Computed values

Task: estimate the r2SCAN+rVV10 result for Cu16 Hg7 Os1 S8 Si8 Te24 [Cm].
Answer: bulk modulus 61 GPa